Simulation summary

r2SCAN and HSE06 predicts that EuSnF7 (europium tin fluoride) [P21] (remark: signs depend on the cell's orientation) has a piezoelectric tensor component e34 of 0.02 C/m² and a piezoelectric tensor component e36 of 0.06 C/m².
r2SCAN+U and HSE06 gives BiMg2FeO6 (bismuth magnesium iron oxide) [R3] (remark: signs depend on the cell's orientation) a piezoelectric tensor component e11 of 0.12 C/m², a piezoelectric tensor component e14 of 0.02 C/m², a piezoelectric tensor component e15 of -0.38 C/m², a piezoelectric tensor component e22 of -0.24 C/m², a piezoelectric tensor component e31 of 0.27 C/m² and a piezoelectric tensor component e33 of 0.02 C/m².
r2SCAN+rVV10 and r2SCAN predicts that AgIn3Se5 [P1] (remark: signs depend on the cell's orientation) has a piezoelectric tensor component e11 of 0.04 C/m², a piezoelectric tensor component e12 of 0.12 C/m², a piezoelectric tensor component e13 of -0.14 C/m², a piezoelectric tensor component e14 of -0.13 C/m², a piezoelectric tensor component e15 of 0.03 C/m² and a piezoelectric tensor component e16 of 0.02 C/m².
r2SCAN+rVV10 and r2SCAN predicts that AsTeSe2 [P1] (remark: signs depend on the cell's orientation) has a piezoelectric tensor component e11 of -0.18 C/m², a piezoelectric tensor component e12 of -0.04 C/m², a piezoelectric tensor component e13 of -0.05 C/m², a piezoelectric tensor component e14 of -0.07 C/m², a piezoelectric tensor component e15 of -0.07 C/m² and a piezoelectric tensor component e16 of 0.02 C/m².
r2SCAN+rVV10 and r2SCAN gives GeTeSe [P1] (remark: signs depend on the cell's orientation) a piezoelectric tensor component e11 of -0.12 C/m², a piezoelectric tensor component e12 of 0.11 C/m², a piezoelectric tensor component e13 of 0.13 C/m², a piezoelectric tensor component e14 of -0.05 C/m², a piezoelectric tensor component e15 of -0.06 C/m² and a piezoelectric tensor component e16 of -0.16 C/m².
r2SCAN+rVV10 and r2SCAN predicts that CdZnTe2 (cadmium zinc telluride) [P3m1] (remark: signs depend on the cell's orientation) has a piezoelectric tensor component e15 of -0.05 C/m², a piezoelectric tensor component e22 of 0.15 C/m², a piezoelectric tensor component e31 of -0.05 C/m² and a piezoelectric tensor component e33 of 0.00 C/m².
r²SCAN gives Y3CuGeS7 [P63] (remark: signs depend on the cell's orientation) a piezoelectric tensor component e14 of 0.07 C/m², a piezoelectric tensor component e15 of 0.25 C/m², a piezoelectric tensor component e31 of 0.32 C/m² and a piezoelectric tensor component e33 of -1.78 C/m².
r²SCAN gives Ca4SbAsO [I4mm] (remark: signs depend on the cell's orientation) a piezoelectric tensor component e15 of 0.00 C/m², a piezoelectric tensor component e31 of -0.04 C/m² and a piezoelectric tensor component e33 of 0.88 C/m².
r2SCAN+U and HSE06 gives Gd5Mo2O12 [P1] (remark: signs depend on the cell's orientation) a piezoelectric tensor component e11 of -0.25 C/m², a piezoelectric tensor component e12 of -0.25 C/m², a piezoelectric tensor component e13 of 0.12 C/m², a piezoelectric tensor component e14 of -0.16 C/m², a piezoelectric tensor component e15 of 0.04 C/m² and a piezoelectric tensor component e16 of -0.05 C/m².
r2SCAN and HSE06 gives La3MnGaS7 (lanthanum manganese gallium sulfide) [P63] (remark: signs depend on the cell's orientation) a piezoelectric tensor component e14 of 0.05 C/m², a piezoelectric tensor component e15 of -0.11 C/m², a piezoelectric tensor component e31 of -0.19 C/m² and a piezoelectric tensor component e33 of 1.77 C/m².
r²SCAN gives In3PO4 [P63] (remark: signs depend on the cell's orientation) a piezoelectric tensor component e14 of -0.06 C/m², a piezoelectric tensor component e15 of -0.02 C/m², a piezoelectric tensor component e31 of -0.03 C/m² and a piezoelectric tensor component e33 of 0.12 C/m².
r2SCAN+U+rVV10 and HSE06 predicts that NH4V(NH3)O(PO4) [P21] (remark: signs depend on the cell's orientation) has a piezoelectric tensor component e34 of -0.10 C/m² and a piezoelectric tensor component e36 of 0.02 C/m².
r2SCAN+rVV10 and r2SCAN predicts that Zn2SnSe4 (zinc tin selenide) [I-4] (remark: signs depend on the cell's orientation) has a piezoelectric tensor component e14 of -0.15 C/m², a piezoelectric tensor component e15 of 0.09 C/m², a piezoelectric tensor component e31 of 0.04 C/m² and a piezoelectric tensor component e36 of -0.19 C/m².
r2SCAN+rVV10 and r2SCAN predicts that Ge2SeS [Pmc21] (remark: signs depend on the cell's orientation) has a piezoelectric tensor component e15 of -0.05 C/m², a piezoelectric tensor component e24 of -0.01 C/m², a piezoelectric tensor component e31 of 0.05 C/m², a piezoelectric tensor component e32 of -0.02 C/m² and a piezoelectric tensor component e33 of -0.54 C/m².
r²SCAN predicts that alpha-cristobalite SiO2 (remark: signs depend on the cell's orientation) has a piezoelectric tensor component e14 of 0.01 C/m².
r2SCAN+rVV10 and r2SCAN predicts that beta-C2H2CaO4 (remark: signs depend on the cell's orientation) has a piezoelectric tensor component e14 of -0.03 C/m².